DFT results

According to r2SCANh, B2O3 (space group P-62c) has a formation energy of -2.52 eV per atom. As measured, B2O3 (hexagonal, P3121) has a formation enthalpy of -1272.8 kJ/mol (298 K).
At the DFT-HSE06 level, AgBi2TaTe2O10 (space group P-1) shows a volume of 15.8 Å³ per atom.
At the DFT-r2SCAN level, MnFe2Co3 (space group P-3m1, no. 164) shows a formation energy of -0.23 eV per atom.
According to r2SCAN+rVV10, KSr2Ta4Ru8Sn4 (space group P4/mmm, no. 123) has a bulk modulus of 55 GPa.
According to r2SCAN+rVV10, ordered Hg0.25Zn0.75Te(1 1 0) surface (space group I-42m, no. 121) has a surface energy of 0.39 J/m².
According to r2SCAN+U+rVV10, NiTcSbO7 (space group P-3, no. 147) has a calculated band gap of 3.46 eV.
At the r2SCAN+rVV10 level, AlSiNTe2(11-20) surface (space group P3m1, no. 156) shows a surface energy of 0.35 J/m².
At the DFT-r2SCAN level, Ba24BeHf5O36(1 1 0) surface (space group P-1, no. 2) shows a surface energy of 0.66 J/m².
According to DFT-r2SCAN, Hf4TlInPbB2N (space group R3m) has a bulk modulus of 109 GPa.
At the DFT-r2SCAN level, ScHf6N9 (space group C2/m, no. 12) shows a magnetic moment of 0.00 μB per atom.
At the DFT-HSE06 level, Zn4Al6S13 (space group I-43m, no. 217) shows a calculated band gap of 3.30 eV.
At the DFT-r2SCAN level, MgBeAl2Si2N6 (space group P1, no. 1) shows a volume of 9.8 Å³ per atom.